rhombohedral La2AsBi (#166) by PET-OMat-S (machine-learned potential) => shear modulus (Hill average) 28.52 GPa, Young's modulus (Hill average) 72.64 GPa, elastic constant C11 87.72 GPa, elastic constant C12 30.57 GPa, elastic constant C13 41.59 GPa, elastic constant C33 77.99 GPa
tetragonal LaTi2Ga4 (#139) by PET-MAD-S 1.6 (machine-learned potential) => shear modulus (Hill average) 43.66 GPa, Young's modulus (Hill average) 110.8 GPa, elastic constant C11 150.8 GPa, elastic constant C12 56.02 GPa, elastic constant C13 51.92 GPa, elastic constant C33 107.9 GPa
tetragonal Ge2TeSe (#123) by vdW-DF3-opt2 => shear modulus (Hill average) 44.42 GPa, Young's modulus (Hill average) 105.2 GPa, Poisson's ratio (Hill average) 0.185
Y2HfGa2 (P4/mbm) by PET-OMAD-S (machine-learned potential) => shear modulus (Hill average) 38.63 GPa, Young's modulus (Hill average) 98.21 GPa, elastic constant C11 111.1 GPa, elastic constant C12 60.58 GPa, elastic constant C13 49.60 GPa, elastic constant C33 104.2 GPa
monoclinic In2SeS (#10) by PET-OMAD-S (machine-learned potential) => shear modulus (Hill average) 17.96 GPa, Young's modulus (Hill average) 44.98 GPa, Poisson's ratio (Hill average) 0.252, longitudinal speed of sound in a polycrystal 3.053 km/s, transverse speed of sound in a polycrystal 1.758 km/s, elastic Debye temperature 200.6 K
hexagonal NaGeSb (#186) by DFT (PBEsol) => shear modulus (Hill average) 17.16 GPa, Young's modulus (Hill average) 43.18 GPa, elastic constant C11 68.18 GPa, elastic constant C12 18.63 GPa, elastic constant C13 17.40 GPa, elastic constant C33 36.39 GPa
Ni6Co3Cu2Al (Immm) by EAM (force field) => shear modulus (Hill average) 63.36 GPa, Young's modulus (Hill average) 166.8 GPa, highest zone-centre vibration of the computed cell 332.8 cm⁻¹, energy of mixing from Ni6Cu5Al and Ni6Co5Al in the Immm structure 6.997 meV/atom, Poisson's ratio (Hill average) 0.316, longitudinal speed of sound in a polycrystal 5.346 km/s
Ag3CuAl3 (I4mm) by MACE-MPA-0 (machine-learned potential) (remark: doubtful: it relaxed to a cell whose proportions differ from the given one's by over 8%) => shear modulus (Hill average) 18.06 GPa, Young's modulus (Hill average) 50.59 GPa, elastic constant C11 112.7 GPa, elastic constant C12 64.76 GPa, elastic constant C13 78.88 GPa, elastic constant C33 93.52 GPa
Ti3Fe5RuSiGe2 (Cm) by PET-OMat-S+D3(BJ) (machine-learned potential) => shear modulus (Hill average) 140.8 GPa, Young's modulus (Hill average) 351.2 GPa, highest zone-centre vibration of the computed cell 387.5 cm⁻¹, energy of mixing from Ti3Fe5RuSi3 and Ti3Fe5RuGe3 in the Imm2 structure 2.154 meV/atom, Poisson's ratio (Hill average) 0.247, longitudinal speed of sound in a polycrystal 7.176 km/s
cubic Ta7Nb5Cr4 (#215) by PET-OMat-S (machine-learned potential) => shear modulus (Hill average) 28.25 GPa, Young's modulus (Hill average) 80.62 GPa, highest zone-centre vibration of the computed cell 224.3 cm⁻¹, energy of mixing from Nb3Cr and Ta3Cr in the Fm-3m structure -26.41 meV/atom, Poisson's ratio (Hill average) 0.427, longitudinal speed of sound in a polycrystal 4.272 km/s
La4SiAs2Se (P2/m) by PET-OMat-S (machine-learned potential) => shear modulus (Hill average) 32.45 GPa, Young's modulus (Hill average) 82.85 GPa, Poisson's ratio (Hill average) 0.277
monoclinic Te4As3PS2 (#8) by PET-OMAD-S+D3(BJ) (machine-learned potential) => shear modulus (Hill average) 25.61 GPa, Young's modulus (Hill average) 66.16 GPa, highest zone-centre vibration of the computed cell 273.9 cm⁻¹, energy of mixing from Te2As2S and Te2P2S in the R-3m structure 7.026 meV/atom, Poisson's ratio (Hill average) 0.291
Cr2Co5Ir (I4/mmm) by MACE-MPA-0 (machine-learned potential) => shear modulus (Hill average) 141.6 GPa, Young's modulus (Hill average) 346.1 GPa, highest zone-centre vibration of the computed cell 261.6 cm⁻¹, Poisson's ratio (Hill average) 0.222, longitudinal speed of sound in a polycrystal 6.121 km/s, transverse speed of sound in a polycrystal 3.657 km/s
Co4Cu5AgAl4 (P-1) by MACE-MPA-0 (machine-learned potential) => shear modulus (Hill average) 40.64 GPa, Young's modulus (Hill average) 111.0 GPa, highest zone-centre vibration of the computed cell 336.8 cm⁻¹, Poisson's ratio (Hill average) 0.365, longitudinal speed of sound in a polycrystal 5.113 km/s, transverse speed of sound in a polycrystal 2.356 km/s
orthorhombic CoB (#62) by PET-OMat-S (machine-learned potential) => shear modulus (Hill average) 151.7 GPa, Young's modulus (Hill average) 388.4 GPa, Poisson's ratio (Hill average) 0.280, longitudinal speed of sound in a polycrystal 8.161 km/s, transverse speed of sound in a polycrystal 4.512 km/s, elastic Debye temperature 755.7 K [observed: Debye temperature = 696 K (calorimetric, low-temperature specific heat)]
rhombohedral La6Li6BiSb7 (#146) by MACE-MPA-0 (machine-learned potential) => shear modulus (Hill average) 26.86 GPa, Young's modulus (Hill average) 65.35 GPa, highest zone-centre vibration of the computed cell 393.1 cm⁻¹, energy of mixing from La3Li3Bi4 and La3Li3Sb4 in the I-43d structure 0.693 meV/atom, Poisson's ratio (Hill average) 0.216, longitudinal speed of sound in a polycrystal 3.461 km/s
rhombohedral SrCa7N4H4 (#160) by DFT (PBEsol) => shear modulus (Hill average) 41.50 GPa, Young's modulus (Hill average) 100.2 GPa, energy of mixing from Sr2NH and Ca2NH in the Fd-3m structure 7.874 meV/atom, Poisson's ratio (Hill average) 0.207, longitudinal speed of sound in a polycrystal 6.351 km/s, transverse speed of sound in a polycrystal 3.860 km/s
cubic AlP by DFT (PBEsol) => shear modulus (Hill average) 45.79 GPa, Young's modulus (Hill average) 116.9 GPa, elastic constant C11 128.0 GPa, elastic constant C12 66.39 GPa, elastic constant C44 59.70 GPa, Poisson's ratio (Hill average) 0.276
orthorhombic Sc4Cu4Al4In3Sn (#71) by MACE-MPA-0 (machine-learned potential) => shear modulus (Hill average) 47.62 GPa, Young's modulus (Hill average) 119.1 GPa, highest zone-centre vibration of the computed cell 290.3 cm⁻¹, energy of mixing from ScCuAlSn and ScCuAlIn in the Pmmm structure -1.311 meV/atom, Poisson's ratio (Hill average) 0.250, longitudinal speed of sound in a polycrystal 4.970 km/s
CaSnS2 (P4/mmm) by DFT (PBEsol) => shear modulus (Hill average) 33.05 GPa, Young's modulus (Hill average) 84.13 GPa, elastic constant C11 108.9 GPa, elastic constant C12 56.54 GPa, elastic constant C13 19.94 GPa, elastic constant C33 144.5 GPa
Hg5SeTe4 (I-4) by DFT (PBEsol) => shear modulus (Hill average) 14.19 GPa, Young's modulus (Hill average) 38.42 GPa, elastic constant C11 58.90 GPa, elastic constant C12 33.53 GPa, elastic constant C13 38.42 GPa, elastic constant C33 54.32 GPa
monoclinic Cs2CaZn2Se4 (#12) by PET-OMAD-S+D3(BJ) (machine-learned potential) => shear modulus (Hill average) 18.12 GPa, Young's modulus (Hill average) 45.97 GPa, highest zone-centre vibration of the computed cell 251.4 cm⁻¹, Poisson's ratio (Hill average) 0.269, longitudinal speed of sound in a polycrystal 3.329 km/s, transverse speed of sound in a polycrystal 1.873 km/s
cubic ZnAl2Se4 (#227) by r2SCAN meta-GGA => shear modulus (Hill average) 39.33 GPa, Young's modulus (Hill average) 100.7 GPa, elastic constant C11 105.7 GPa, elastic constant C12 61.48 GPa, elastic constant C44 57.80 GPa, Poisson's ratio (Hill average) 0.280
tetragonal Mo2Ni (#140) by MACE-MPA-0 (machine-learned potential) => shear modulus (Hill average) 35.43 GPa, Young's modulus (Hill average) 101.5 GPa, elastic constant C11 312.1 GPa, elastic constant C12 243.6 GPa, elastic constant C13 197.1 GPa, elastic constant C33 343.2 GPa